Simulation summary

crystal; space group; case; method; remark; result
β-Ga2O3; C2/m; interstitial Cu, in the lowest form on its migration path; DFT (r2SCAN); "a rival form or path lies close; the supercell may bias an open shell's anisotropy; not checked against measurements"; "P_min (q = +2, E_F at VBM), lowest principal value of the elastic dipole tensor P_ij (P > 0 for expansion) 6.1 eV; elastic dipole tensor, middle principal component, q = +2, E_F at VBM, positive if the defect expands the lattice 13.9 eV; largest principal value of the elastic dipole tensor in charge state +2 with the Fermi level at the VBM (positive for lattice expansion) 22.6 eV"
HfZrO4; Pc; F on O's site next to W on Hf's site, an ordered alloy, in its lowest form at each charge; hybrid DFT (HSE06); "the supercell may bias an open shell's anisotropy; not checked against measurements"; "P_min (q = -1, E_F at VBM), lowest principal value of the elastic dipole tensor P_ij (P > 0 for expansion) 3.1 eV; elastic dipole tensor, middle principal component, q = -1, E_F at VBM, positive if the defect expands the lattice 7.3 eV; largest principal value of the elastic dipole tensor in charge state -1 with the Fermi level at the VBM (positive for lattice expansion) 10.9 eV"
L12 Al3Sc; Pm-3m; Co on Al's site; DFT (r2SCAN); not checked against measurements; "lowest principal value of the force dipole tensor (positive when it dilates the crystal) -3.2 eV; intermediate eigenvalue of the elastic dipole tensor (positive for lattice expansion) -3.2 eV; largest principal value of the elastic dipole tensor (positive for lattice expansion) -2.6 eV"
InGaZnO4; P2/m; Li on Zn's site next to Sn on Ga's site, with its cations ordered, in its lowest form at each charge; HSEsol; "the pair may not be bound; the supercell may bias an open shell's anisotropy; not checked against measurements"; "P_min (q = +2, E_F at VBM), lowest principal value of the elastic dipole tensor P_ij (P > 0 for expansion) 7.1 eV; elastic dipole tensor, middle principal component, q = +2, E_F at VBM, positive if the defect expands the lattice 10.7 eV; largest principal value of the elastic dipole tensor in charge state +2 with the Fermi level at the VBM (positive for lattice expansion) 19.8 eV"
hcp titanium; -; Al–vacancy defect pair (Al_{Ti}–V_{Ti}), in the lowest form on its migration path; RPBE; "a rival form or path lies close; the same calculation in PBEsol missed its lab check"; "lowest principal value of the force dipole tensor (positive when it dilates the crystal) -6.6 eV; intermediate eigenvalue of the elastic dipole tensor (positive for lattice expansion) -5.5 eV; largest principal value of the elastic dipole tensor (positive for lattice expansion) -5.1 eV"
rutile SnO2; P42/mnm; W on Sn's site next to a vacancy of Sn, in the lowest form on its migration path; hybrid DFT (HSE06); not checked against measurements; "P_min (q = -2, E_F at VBM), lowest principal value of the elastic dipole tensor P_ij (P > 0 for expansion) -0.3 eV; elastic dipole tensor, middle principal component, q = -2, E_F at VBM, positive if the defect expands the lattice 4.1 eV; largest principal value of the elastic dipole tensor in charge state -2 with the Fermi level at the VBM (positive for lattice expansion) 8.3 eV"
alpha-quartz silicon dioxide; No. 154; Ga interstitial (Ga_{i}), in the lowest form on its migration path; DFT (PBEsol); not checked against measurements; "P_min (q = +1, E_F at VBM), lowest principal value of the elastic dipole tensor P_ij (P > 0 for expansion) 2.4 eV; elastic dipole tensor, middle principal component, q = +1, E_F at VBM, positive if the defect expands the lattice 5.1 eV; largest principal value of the elastic dipole tensor in charge state +1 with the Fermi level at the VBM (positive for lattice expansion) 9.3 eV"
4H-SiC; P63mc; P on Si's site next to interstitial H, in its lowest form at each charge; hybrid DFT (HSE06); not checked against measurements; "lowest principal value of the force dipole tensor at defect charge q = 0 (positive when it dilates the crystal) -1.8 eV; intermediate eigenvalue of the elastic dipole tensor in charge state 0 (positive for lattice expansion) 0.0 eV; largest eigenvalue of the defect force-dipole tensor at charge 0 (positive when the defect expands the lattice) 1.9 eV"
MgO; Fm-3m; F on O's site next to a vacancy of O, in the lowest form on its migration path; hybrid DFT (HSE06); "a rival form or path lies close; not checked against measurements"; "P_min (q = +1, E_F at VBM), lowest principal value of the elastic dipole tensor P_ij (P > 0 for expansion) 4.2 eV; elastic dipole tensor, middle principal component, q = +1, E_F at VBM, positive if the defect expands the lattice 4.5 eV; largest principal value of the elastic dipole tensor in charge state +1 with the Fermi level at the VBM (positive for lattice expansion) 4.9 eV"
silicon (Si); -; Ni substitutional (Ni_{Si}), in its lowest form at each charge; DD-r2SCAN; -; "P_min (q = +1, E_F at VBM), lowest principal value of the elastic dipole tensor P_ij (P > 0 for expansion) -7.3 eV; elastic dipole tensor, middle principal component, q = +1, E_F at VBM, positive if the defect expands the lattice -6.4 eV; largest principal value of the elastic dipole tensor in charge state +1 with the Fermi level at the VBM (positive for lattice expansion) 1.3 eV"
aluminum nitride (AlN); -; Al-site Si (Si_{Al}), in its lowest form at each charge; hybrid DFT (HSE06); not checked against measurements; "P_min (q = +1, E_F at VBM), lowest principal value of the elastic dipole tensor P_ij (P > 0 for expansion) -8.3 eV; elastic dipole tensor, middle principal component, q = +1, E_F at VBM, positive if the defect expands the lattice -8.3 eV; largest principal value of the elastic dipole tensor in charge state +1 with the Fermi level at the VBM (positive for lattice expansion) 1.8 eV"
baddeleyite (zirconium oxide); -; Zr-site Si (Si_{Zr}), in its lowest form at each charge; DD-r2SCAN; "the supercell may bias an open shell's anisotropy; not checked against measurements"; "P_min (q = -1, E_F at VBM), lowest principal value of the elastic dipole tensor P_ij (P > 0 for expansion) -0.4 eV; elastic dipole tensor, middle principal component, q = -1, E_F at VBM, positive if the defect expands the lattice 5.6 eV; largest principal value of the elastic dipole tensor in charge state -1 with the Fermi level at the VBM (positive for lattice expansion) 8.9 eV"